Calculated properties

crystal  theory  remark  result
V adatom on suspended graphene with a double vacancy in which 4 of the edge carbons are substituted by N  RPBE on r²SCAN+rVV10 geometries  not checked against measurements; leaving the opening costs more  permeation barrier across the sheet, referenced to the landing site 0.26 eV
single Fe atom on freestanding pristine monolayer NbS₂ in the 1H phase  rev-vdW-DF2  not checked against measurements; assumes that the spin changes freely  permeation barrier across the sheet, referenced to the landing site 2.32 eV
one Mn adatom on unsupported graphene with one missing C atom, under 4% biaxial tension  HSE06+rVV10 on r²SCAN+rVV10 geometries  not checked against measurements; leaving the opening costs more  permeation barrier across the sheet, referenced to the landing site 1.36 eV
one Cs atom on free-standing graphene with a divacancy whose 4 rim atoms are replaced by O  HSE06+rVV10 on r²SCAN+rVV10 geometries  not checked against measurements  permeation barrier across the sheet, referenced to the landing site 6.33 eV
single Mg adatom on freestanding graphene with a divacancy passivated by 4 H atoms, one per edge atom  HSE06+rVV10 on r²SCAN+rVV10 geometries  not checked against measurements  permeation barrier across the sheet, referenced to the landing site 1.72 eV
single Sn atom on Se-deficient freestanding monolayer 1T-HfSe₂, one Se atom removed from the top surface  r²SCAN+rVV10  not checked against measurements; assumes that the spin changes freely  through-layer migration barrier for an atom landing on the upper face, relative to its landing site 3.24 eV; activation energy for passing through the sheet from below, starting from the landing site 1.95 eV
single Ru atom on freestanding pristine monolayer MoTe₂ in the 1H phase  RPBE on r²SCAN+rVV10 geometries  not checked against measurements; a trap on the path costs more to leave  permeation barrier across the sheet, referenced to the landing site 0.65 eV
single Mo atom on freestanding monolayer h-BN with a divacancy  rev-vdW-DF2 on r²SCAN+rVV10 geometries  not checked against measurements; assumes that the spin changes freely; leaving the opening costs more  permeation barrier across the sheet, referenced to the landing site 1.43 eV
one Cr atom on free-standing pristine monolayer 1T-ZrS2  RPBE on r²SCAN+rVV10 geometries  not checked against measurements; may not be converged; assumes that the spin changes freely  permeation barrier across the sheet, referenced to the landing site 2.55 eV
one Mg atom on free-standing monolayer 1T-ZrS2 with one S vacancy in the upper face  rev-vdW-DF2 on r²SCAN+rVV10 geometries  not checked against measurements  through-layer migration barrier for an atom landing on the upper face, relative to its landing site 2.05 eV; activation energy for passing through the sheet from below, starting from the landing site 1.96 eV
single W atom on suspended 1H-MoS₂ monolayer with a nearest opposite-face pair of S vacancies at 2% biaxial tension  RPBE on r²SCAN+rVV10 geometries  not checked against measurements  permeation barrier across the sheet, referenced to the landing site 2.27 eV
single Na atom on freestanding pristine monolayer MoS₂ in the 1H phase  HSE06+rVV10 on r²SCAN+rVV10 geometries  not checked against measurements  permeation barrier across the sheet, referenced to the landing site 7.90 eV
single Pt atom on suspended 1H-MoS₂ monolayer with a nearest opposite-face pair of S vacancies at 6% biaxial tension  r²SCAN+rVV10  not checked against measurements  permeation barrier across the sheet, referenced to the landing site 0.00 eV; through-plane migration barrier across the sheet from the deepest site 0.01 eV
one Ru atom on free-standing monolayer 1H-MoSe2 with a vacancy of one Mo and three of its Se neighbours (cut from the upper face)  HSE06+rVV10 on r²SCAN+rVV10 geometries  not checked against measurements; assumes that the spin changes freely; leaving the opening costs more  through-layer migration barrier for an atom landing on the upper face, relative to its landing site 0.65 eV; activation energy for passing through the sheet from below, starting from the landing site 0.71 eV; through-plane migration barrier across the sheet from the deepest site 0.94 eV
one W atom on free-standing monolayer 1T-HfSe2 with two Se vacancies, one in each face and as close as they can be  RPBE on r²SCAN+rVV10 geometries  not checked against measurements; may not be converged; the empty opening is metastable; assumes that the spin changes freely  permeation barrier across the sheet, referenced to the landing site 1.17 eV
Zr adatom on a free-standing graphene monolayer with one missing C atom  HSE06+rVV10 on r²SCAN+rVV10 geometries  not checked against measurements; leaving the opening costs more  permeation barrier across the sheet, referenced to the landing site 5.19 eV
Pd adatom on free-standing 1L 1H-WSe₂ with one V_W point defect  RPBE on r²SCAN+rVV10 geometries  not checked against measurements; leaving the opening costs more  through-layer migration barrier for an atom landing on the upper face, relative to its landing site 0.04 eV; activation energy for passing through the sheet from below, starting from the landing site 0.04 eV
K on free-standing graphene with a quadruple vacancy formed by removing one C and its three nearest neighbours  HSE06+rVV10 on r²SCAN+rVV10 geometries  not checked against measurements  permeation barrier across the sheet, referenced to the landing site 3.17 eV
Re single atom + V_S(top) in free-standing 1H-MoS₂ monolayer  r²SCAN+rVV10  not checked against measurements; from below, a trap on the path costs more to leave; assumes that the spin changes freely  through-layer migration barrier for an atom landing on the upper face, relative to its landing site 3.49 eV; activation energy for passing through the sheet from below, starting from the landing site 0.86 eV
one W atom on free-standing graphene with a divacancy rebuilt as three pentagons and three heptagons  r²SCAN+rVV10  not checked against measurements; assumes that the spin changes freely  permeation barrier across the sheet, referenced to the landing site 2.62 eV
single Pt atom on freestanding h-BN monolayer with a 21.8° tilt grain boundary of pentagon-heptagon (5-7) pairs containing N-N bonds  r²SCAN+rVV10  not checked against measurements  through-layer migration barrier for an atom landing on the upper face, relative to its landing site 2.20 eV; activation energy for passing through the sheet from below, starting from the landing site 2.20 eV
one Pt atom on free-standing monolayer 1H-NbS2 with one S vacancy in the upper face  r²SCAN+rVV10 on rev-vdW-DF2 geometries  not checked against measurements; from below, a trap on the path costs more to leave; noisy, as this method makes the sheet falsely magnetic  through-layer migration barrier for an atom landing on the upper face, relative to its landing site 2.45 eV; activation energy for passing through the sheet from below, starting from the landing site 1.14 eV
isolated Ir atom on substrate-free 1T-PtSe₂ single layer with a cross-layer Se vacancy pair on nearest-neighbour top and bottom sites  HSE06+rVV10 on r²SCAN+rVV10 geometries  not checked against measurements; leaving the opening costs more  permeation barrier across the sheet, referenced to the landing site 1.31 eV
one Sn atom on a perfect, vacancy-free 1T-SnS₂ ML sheet (freestanding)  r²SCAN+rVV10  not checked against measurements; may not be converged; the highest hop lies on one face, not in the crossing  permeation barrier across the sheet, referenced to the landing site 1.88 eV